First-principles data

| Compound | Symmetry | Case | Theory | Remark | Result |
|---|---|---|---|---|---|
| TaN | P-62m | W hopping between interstitial positions | optB86b-vdW on r²SCAN geometries | not checked against measurements | migration barrier (within the (001) plane) 2.11 eV; migration barrier (in all three dimensions) 2.39 eV |
| C | Fd-3m | interstitial B, net spin 0 μB at charge -1 and 1 μB at charge -2, in a metastable form at charge -1 | HSE06 | the same atoms are lower as another defect; such barriers missed their lab check, and real ones can be far lower | classical capture barrier from the configuration-coordinate curves (electron capture at charge -1) 0.00 eV; Marcus capture barrier (electron capture at charge -1) 0.00 eV |
| α-cristobalite SiO2(101) with 4.9 single silanols per nm² | - | band of the bend of CH bonded to two C and Hf (mixed with the C-C stretch of CH bonded to two C and Hf; the highest in wavenumber of 5 such; 2 modes per cell) at the reacting site before the step O-Hf(C5H5)(OH)2* + H2O → O-Hf(OH)3* + CpH (earlier: HfCp(NMe2)3 binds at O-H and loses NMe2 as HNMe2, then H2O replaces the grafted group's NMe2 with OH, releasing HNMe2 (twice)), 1.6 nm² cell | r²SCAN+rVV10 | not checked against measurements | infrared intensity (per cell, field normal to the surface) 1.0 km/mol |
| cubic BAs | - | Fe substituting for B, spin-polarized, total moment 5 μB at charge state 0 and 4 μB at charge state -1 | DD-r²SCAN | the spin is unsure | mass-weighted displacement ΔQ between the charge states (0/-1) 0.58 amu^½ Å; largest displacement of an atom between the charge states (0/-1) 0.02 Å |
| amorphous Al2O3 between TaN(001) electrodes | - | Ta atom (bonded to 6 N at 2.05 to 2.29 Å and 2 Ta at 2.74 to 2.79 Å; 4.2 Å into the electrode from the electrode's outer plane) in a stack | PBEsol ΔSCF on r²SCAN geometries | atoms' shifts narrowly missed their lab check; one small model of the interface; the stack has a lower, rebuilt form | difference of the Ta 4f binding energy from that of gaseous TaF5 (the solid's counted from the Fermi level, and the gas's from the vacuum level) -11.78 eV; core-level Ta 4f binding-energy shift (relative to the mean line inside the electrode) -0.44 eV; initial-state part of the Ta 4f shift (relative to the mean line inside the electrode) -0.53 eV; final-state (screening) part of the Ta 4f shift (relative to the mean line inside the electrode) 0.09 eV |
| rutile GeO<sub>2</sub> | P4<sub>2</sub>/mnm | Fe substituting for Ge, charge -1, spin 5/2, about D2h symmetry, nucleus: O with 2 Ge at 1.84 to 1.85 Å and 1 Fe at 1.96 Å, 1.96 Å from the atom with the most spin, mean of 4 alike | DD-PBE0 on HSE06 geometries | the sign means little, as η is near 1 | quadrupole coupling eQVzz/h of ¹⁷O 6.38 MHz |
| WC | P-6m2 | freestanding (10-10) thin film (t = 3.03 nm), C-terminated upper face, dissimilar lower face, 24 atomic layers | PBEsol + non-self-consistent spin-orbit coupling on rescaled r²SCAN geometries | functionals differ widely on its moments | density of states at the Fermi level 0.242 states/(eV atom) |
| Si | Fd-3m | Cu interstitial at the vacancy-type Frank partial, Burgers vector 1/3⟨111⟩, line along ⟨110⟩, fault plane (111), core structure: 5/7 ring, with every atom fourfold, one defect per 15.4 Å of line | r2SCAN | this method missed its lab check | binding energy to the dislocation (positive if they attract, charge +1) 0.52 eV; binding energy to the dislocation (positive if they attract, charge 0) 0.83 eV; binding energy to the dislocation (positive if they attract, charge -1) 1.09 eV |
| transition state of the gas-phase abstraction Pt(acac)2 + CH3 → Pt(CH3C(O)CHC(CH2)O)(acac) + CH4 | - | doublet path; acac: acetylacetonate | ωB97X-D3(BJ) | - | C-H distance (breaking bond) 1.29 Å; C-H Mayer bond order (breaking bond) 0.56; C-H distance (forming bond) 1.40 Å; C-H Mayer bond order (forming bond) 0.49 |
| the aqueous cleavage of the Si-N bond of Si(NHSiH3)(NH2)2-NHSiH3 (a cluster model of silicon nitride) by water (helped by NH3) | - | 3 further explicit waters, etchant at 1 mol/L, associative path | PBE0-D3(BJ)/SMD//B3LYP-D4 | this method missed its lab check; in ωB97M-V/SMD it lies below a neighboring minimum, so is no barrier from that side | Gibbs energy of the second transition state relative to the separated reactants (2 H transfers, 25 °C) 51.4 kJ/mol; Gibbs energy of the fourth transition state relative to the separated reactants (Si-N breaks, 25 °C) 33.3 kJ/mol |
| hydroxylated m-HfO<sub>2</sub>(-111) with 2.3 terminal OH, 2.3 bridging OH and 2.3 H<sub>2</sub>O per nm² | - | surface O atom (bonded to H and Hf, and to Mg of the adsorbate; 0.2 Å below the adsorbate-free surface's top heavy atom) beside the adsorbed product of the step O-H* + MgCp2 → O-Mg(C5H5)* + CpH, θ = 0.76 nm⁻² | r²SCAN on r²SCAN+rVV10 geometries | the product may have lower forms | Bader charge of O (ground state) -1.39 e; Bader charge of O (with the core hole, counting its charge) -0.85 e |
| reaction Co(acac)3* → Co(acac)2* + acac* on Si-terminated CoSi2(111) precovered with 2.0 acac per nm² | - | 1.49 nm² cell, acac: acetylacetonate | RPBE//rev-vdW-DF2 | the surface itself rearranges; a lower path may have been missed; DFT didn't follow the whole path | energy of the transition state relative to the gas-phase reactant 4.13 eV |
| SiO<sub>2</sub> on 4H-SiC(0001) and (000-1) | - | C atom (bonded to 3 Si at 1.77 to 1.78 Å; 2.1 Å from the defect's centre; 5.7 Å into the 4H-SiC from the interface at the C face (000-1) of 4H-SiC) (the lower in binding energy of 2 such) at a Si vacancy (charge -3; spin moment 1 μB; 6.4 Å into the 4H-SiC from the interface at the C face (000-1) of 4H-SiC) in a stack | HSE06 ΔSCF | atoms' shifts narrowly missed their lab check; one small model of the interface; the mean of any spin-split line | core-level C 1s binding-energy shift (relative to the mean line inside the 4H-SiC without the defect) -3.14 eV |
| amorphous In-Ga-Zn-O (In:Ga:Zn = 3:1:1) | - | In atom (bonded to 6 O; 3.71 Å from the defect) at an O vacancy holding one H (charge +1; as H on metal; the missing O was bonded to 2 In and 2 Zn; nearest metals Zn at 1.7 Å, Zn at 1.8 Å, In at 2.5 Å, In at 2.7 Å and Zn at 3.6 Å) | r2SCAN | not checked against measurements; a learned potential made the glass; without the cell's charged background, about 0.2 eV higher per unit of positive charge; with the core hole its sign may differ | initial-state In 1s binding-energy shift (relative to its element's mean in the defect-free film) -0.35 eV; initial-state In 1s binding-energy shift (relative to the same atom without the defect) 0.11 eV |
| cubic InP | F-43m | O-Be pair (O<sub>P</sub>–Be<sub>In</sub>), charge +2, Cs symmetry, local vibrational mode: the highest of 8 found about its light atoms, shared by the defect's Be and O | PBEsol at r²SCAN's lattice | - | harmonic wavenumber (64-site cell, one k-point) 1058 cm-1 |
| amorphous Ga-Zn oxide (Ga:Zn = 1:1) | - | O atom (bonded to 2 Ga and 1 Zn at 1.83 to 1.98 Å) (the lower in coupling of 2 such), defect-free, quenched sample 6 | r2SCAN | such values missed their lab check; a learned potential made the glass | quadrupole coupling C_Q of ¹⁷O 4.82 MHz; field-gradient asymmetry η 0.37 |
| Ni(CH2CHCH2)2 adsorbed on Al/Ni-terminated NiAl(110) precovered with 2.1 CH3CH(CH2)CH3 per nm² | - | 0.94 nm² cell | RPBE//rev-vdW-DF2 | the same calculation in rev-vdW-DF2 missed its lab check on clean surfaces | adsorption energy (negative if bound) 1.42 eV; change in adsorption energy from the clean surface (positive if weaker) 0.86 eV |
| a-Ga-Zn-O (cation ratio Ga:Zn = 2:1) | - | Ga atom (bonded to 4 O at 1.81 to 1.94 Å), pristine, quenched model 3 | HSE06 on r²SCAN geometries | such values missed their lab check; a learned potential made the glass | quadrupole coupling C_Q of ⁷¹Ga 16.5 MHz |
| Ru(tmm)(CO)3 adsorbed on Al/Ru-terminated RuAl(110) | - | tmm: trimethylenemethane | rev-vdW-DF2 | this method missed its lab check on binding energies; a pose with a barely broken bond is lower; some starts fell apart, so it may be short-lived | harmonic free energy of adsorption at 10 Pa (200 °C) -1.64 eV; harmonic free energy of adsorption at 10 Pa (300 °C) -1.33 eV; harmonic free energy of adsorption at 10 Pa (400 °C) -1.03 eV |
| hexagonal GaN | - | Fe-As pair (Fe<sub>Ga</sub>–As<sub>N</sub>), S = 5/2 center, net charge 0, symmetry ~C3v | HSE06 | - | net spin on all the As atoms 0.18 electrons; net spin on all the Fe atoms 4.00 electrons; net spin on all the Ga atoms 0.16 electrons; net spin on all the N atoms 0.66 electrons |
| 2H-WSe2 | P63/mmc | Mo on W's site next to P on Se's site, 2H polytype, at the measured lattice, charge 0, Cs symmetry | r2SCAN | - | mean distance from P to 2 W neighbours (for the defect's P) 2.397 Å; net spin moment 1 μB |
| cubic Y<sub>2</sub>O<sub>3</sub> | - | N-Hf pair (N<sub>O</sub>–Hf<sub>Y</sub>), charge +1, spin 1/2, on the Y site with 6 O at a mean 2.28 Å, about C1 symmetry, nucleus: N with 1 Hf at 2.14 Å and 3 Y at 2.40 to 2.50 Å, part of the defect and with the most spin | HSE06 | - | principal ¹⁴N hyperfine value (smallest in size) -19.1 MHz; principal ¹⁴N hyperfine value (middle in size) -20.4 MHz; principal ¹⁴N hyperfine value (largest in size) 88.5 MHz; core-polarization part of the isotropic ¹⁴N hyperfine coupling -37.0 MHz |
| a-In-Zn-O (cation ratio In:Zn = 2:1) | - | O atom (bonded to 2 In and 2 Zn; 3.09 Å from the defect) at an O vacancy holding two H (charge 0; as two H on metals; the missing O was bonded to 1 In and 2 Zn; nearest metals Zn at 2.0 Å, In at 2.1 Å, Zn at 2.3 Å, In at 3.4 Å and In at 3.4 Å) | r2SCAN | such values missed their lab check; a learned potential made the glass; the sign means little, as η is near 1 | quadrupole coupling C_Q of ¹⁷O 1.34 MHz; field-gradient asymmetry η 0.98 |
| aqueous-phase hydrolysis of the Zr-O linkage by H<sub>3</sub>O⁺ in the ZrF<sub>3</sub>-OZr(OH)<sub>3</sub> cluster representing ZrO<sub>2</sub> | - | 1 M etchant, +3 explicit H2O, hydrolytic cleavage | ωB97M-V/C-PCM//B3LYP-D4 | this method missed its lab check; the metal has fewer neighbors than in many solids, so may react far more easily than its film; the metal may hold too few waters; ωB97M-V's barriers on metals are below measured ones; forms with a further bridge, which can be much lower, were left out | Gibbs energy barrier at 25 °C (largest rise from the reactants or any minimum reached first) 65.9 kJ/mol; log10 of the Eyring rate per bond in s⁻¹ (25 °C, 1 mol/L of etchant) 1.3 |
| Si–O bond cleavage of Si(C<sub>2</sub>H<sub>5</sub>)(CH<sub>3</sub>)<sub>2</sub>–OSiH<sub>3</sub> by the F⁻ anion in aqueous solution (cluster model of a silylated oxide or low-k dielectric film) | - | 3 additional explicit water molecules, 1 M etchant, associative mechanism | PBE0-D3(BJ)/SMD//B3LYP-D4 | this method missed its lab check | Gibbs energy of the reactant complex relative to the separated reactants (25 °C) 38.2 kJ/mol; Gibbs energy of the first transition state relative to the separated reactants (Si-F forms, 25 °C) 99.1 kJ/mol; Gibbs energy of the intermediate relative to the separated reactants (adduct, 25 °C) 88.2 kJ/mol; Gibbs energy of the second transition state relative to the separated reactants (Si-O breaks, 25 °C) 91.4 kJ/mol; Gibbs energy of the product complex relative to the separated reactants (25 °C) 54.1 kJ/mol |
| clean (10-10) surface of AlN | - | surface Al atom (bonded to 3 N, and to Ru of the adsorbate; 0.2 Å below the adsorbate-free surface's top heavy atom; one of 2 alike) beside adsorbed RuCp2 (with a ligand detached from its metal), θ = 1.08 nm⁻² | HSE06 ΔSCF on r²SCAN+rVV10 geometries | its lab check passed, but had no case like this; partly dissociated, with a bond stretched by over 18% | core-level Al 2p3/2 binding-energy shift (relative to the substrate's own line) 0.84 eV |
| zero-bias junction of FE Hf<sub>0.5</sub>Zr<sub>0.5</sub>O<sub>2</sub>(001) (Pca2_1) with N-terminated TiN(111) on both sides | - | 8 cation planes thick, ordered alloy, rock-salt TiN strained to fit the film, abrupt single-domain model, polarization counted from cubic fluorite, with 1/2 H added for each outermost cation at its top interface | LDA on r²SCAN+rVV10 geometries | not checked against measurements; an electrode reconstructed; such voltages were far off in lab checks, mostly with the wrong sign | built-in voltage (top electron barrier minus bottom, at zero displacement field) -0.33 V |
| gaseous MoCl4(NCMe)2 | - | name: bis(acetonitrile)tetrachloromolybdenum | binary-encounter-Bethe (BEB) theory on G0W0 levels//ωB97X-D3(BJ) | not checked against measurements | electron-impact ionization rate coefficient (Maxwellian electrons, kT = 2 eV) 1.4e-15 m³/s; electron-impact ionization rate coefficient (Maxwellian electrons, kT = 3 eV) 1e-14 m³/s; electron-impact ionization rate coefficient (Maxwellian electrons, kT = 5 eV) 5.9e-14 m³/s; electron-impact ionization rate coefficient (Maxwellian electrons, kT = 10 eV) 2.7e-13 m³/s |
| hexagonal La<sub>2</sub>O<sub>3</sub> | P-3m1 | Sr-N pair (Sr<sub>La</sub>–N<sub>O</sub>), charge +3, spin 1/2, on the O site with 4 La at a mean 2.39 Å, about C1 symmetry, nucleus: O with 1 N at 1.35 Å, 1 Sr at 2.45 Å and 3 La at 2.52 to 3.26 Å, 1.35 Å from the atom with the most spin, mean of 2 alike | DD-PBE0 on HSE06 geometries | - | isotropic ¹⁷O hyperfine coupling a -20.3 MHz; axial ¹⁷O hyperfine coupling b (A∥ = a + 2b) -34.2 MHz; quadrupole coupling eQVzz/h of ¹⁷O -12.3 MHz; net spin on the atom (in its Voronoi cell) 0.188 electrons |
| a-In-Ga-O (cation ratio In:Ga = 2:1) | - | O atom (neighbours Ga at 1.84 Å (which has 4 O), In at 2.18 Å (6 O), In at 2.26 Å (5 O); 2.58 Å from the defect) at interstitial H (charge -1; as H on metal; nearest metals Ga at 1.6 Å, In at 2.5 Å, In at 2.8 Å, In at 3.0 Å and Ga at 3.2 Å) | LAK ΔSCF on r²SCAN geometries | not checked against measurements; a learned potential made the glass; usually not the lowest form at this charge; without the cell's charged background, about 0.2 eV higher per unit of positive charge | core-level O 1s binding-energy shift (relative to its element's mean in the defect-free film) 0.09 eV |
| m-ZrO<sub>2</sub> | - | Mn substituting for Zr, spin-polarized, total moment 3 μB at charge state 0 and 4 μB at charge state -1 | r2SCAN | the host also self-traps holes; such energies were too low in their lab check | vertical emission energy if radiative (hole capture at charge -1) 0.66 eV; vertical photoionization energy (hole release from charge 0) 3.00 eV |
| clean Ta(110) | - | band of the bend of CH bonded to two C and Ta (the lower in wavenumber of 2 such; one mode per cell) at the reacting site after the step RuCp2 → Ru(C5H5)* + C5H5*, slab model with a cell area of 1.2 nm² | r²SCAN+rVV10 | the product may have lower forms | share of the named motion in the band 78 % |